ordered HfS₀.₅Se₁.₅ (No. 31) / PET-OMAD-S+D3(BJ) (machine-learned potential) / lowest optical phonon at the zone centre (negative if imaginary): 25.25 cm⁻¹
Zr₂N₂O (No. 139) / SevenNet-l3i5+D3(BJ) (machine-learned potential) / lowest optical phonon at the zone centre (negative if imaginary): 146.1 cm⁻¹
CuGe₂As₃ (No. 44) / PBEsol / lowest optical phonon at the zone centre (negative if imaginary): 63.42 cm⁻¹
CoNi₂InSb (No. 187) / optB88-vdW / lowest optical phonon at the zone centre (negative if imaginary): 85.37 cm⁻¹
YZrCo₂ (No. 123) / PET-OMat-S (machine-learned potential) / lowest optical phonon at the zone centre (negative if imaginary): 87.23 cm⁻¹
Fe₅Ir (No. 65) / SevenNet-l3i5 (machine-learned potential) / lowest optical phonon at the zone centre (negative if imaginary): 82.24 cm⁻¹
Y3RhPd2Sn3 (P-62m) / PET-OMat-S (machine-learned potential) / lowest optical phonon at the zone centre (negative if imaginary): 96.37 cm⁻¹
Sn2PtSe6 (P-31m) / rVV10 / lowest optical phonon at the zone centre (negative if imaginary): 49.51 cm⁻¹
Zr₅RuFe₄ (No. 123) / r²SCAN (remark: doubtful) / lowest optical phonon at the zone centre (negative if imaginary): 30.21 cm⁻¹
Zr₂RuGe₂ (No. 127) / PBEsol / lowest optical phonon at the zone centre (negative if imaginary): -36.43 cm⁻¹
ordered Hf₀.₅Ti₁.₅Ga (No. 26) / PBEsol / lowest optical phonon at the zone centre (negative if imaginary): 80.73 cm⁻¹
HfCrP (No. 189) / PET-OMat-S (machine-learned potential) / lowest optical phonon at the zone centre (negative if imaginary): 106.7 cm⁻¹
Ti5CuAl4 (P4/mmm) / EAM (force field) / lowest optical phonon at the zone centre (negative if imaginary): 42.79 cm⁻¹
Mg₃HfAu₄ (No. 123) / PBEsol / lowest optical phonon at the zone centre (negative if imaginary): 45.36 cm⁻¹
BaInTaO₅ (No. 15) / PBEsol / lowest optical phonon at the zone centre (negative if imaginary): 57.18 cm⁻¹
La₃AuAg₃ (No. 44) / MACE-MPA-0 (machine-learned potential) / lowest optical phonon at the zone centre (negative if imaginary): 28.18 cm⁻¹
Co₂Pt₃Ni₄ (No. 12) / EAM (force field) / lowest optical phonon at the zone centre (negative if imaginary): 90.52 cm⁻¹
LaY₂In₆ (No. 191) / PET-OMAD-S (machine-learned potential) / lowest optical phonon at the zone centre (negative if imaginary): 39.42 cm⁻¹
Na₂PtS₂ (No. 71) / PET-OMat-S+D3(BJ) (machine-learned potential) / lowest optical phonon at the zone centre (negative if imaginary): 90.12 cm⁻¹
Au₄Cu₃ (No. 139) / PBEsol / lowest optical phonon at the zone centre (negative if imaginary): 51.35 cm⁻¹
NbFeSe₂ (No. 14) / rVV10 / lowest optical phonon at the zone centre (negative if imaginary): 59.60 cm⁻¹
IrCoGe2 (P4/mmm) / PET-OMat-S (machine-learned potential) / lowest optical phonon at the zone centre (negative if imaginary): 51.93 cm⁻¹
CaPtAl (No. 57) / PBEsol / lowest optical phonon at the zone centre (negative if imaginary): 57.95 cm⁻¹
CaRhSiN (No. 129) / MACE-MPA-0 (machine-learned potential) / lowest optical phonon at the zone centre (negative if imaginary): 60.45 cm⁻¹
RhPtPd₂Ga₂ (No. 26) / PBEsol / lowest optical phonon at the zone centre (negative if imaginary): 78.24 cm⁻¹
Cd₂Hg₂ZnTe₅ (No. 119) / SevenNet-l3i5 (machine-learned potential) / lowest optical phonon at the zone centre (negative if imaginary): 19.48 cm⁻¹
Fe₂Ni₅ (No. 166) / EAM (force field) / lowest optical phonon at the zone centre (negative if imaginary): 56.32 cm⁻¹
HfAgGe₂ (No. 129) / PET-MAD-S 1.6 (machine-learned potential) / lowest optical phonon at the zone centre (negative if imaginary): 41.57 cm⁻¹
WFe₂Al (No. 123) / SevenNet-0 (machine-learned potential) / lowest optical phonon at the zone centre (negative if imaginary): 86.52 cm⁻¹
Hf₃RuZn₂ (No. 123) / MACE-MPA-0 (machine-learned potential) / lowest optical phonon at the zone centre (negative if imaginary): 54.88 cm⁻¹
Hf₆NO (No. 148) / SevenNet-l3i5 (machine-learned potential) / lowest optical phonon at the zone centre (negative if imaginary): 58.80 cm⁻¹
ordered Ba₀.₅Sr₀.₂₅Ca₀.₂₅ (No. 160) / PBEsol / lowest optical phonon at the zone centre (negative if imaginary): 24.09 cm⁻¹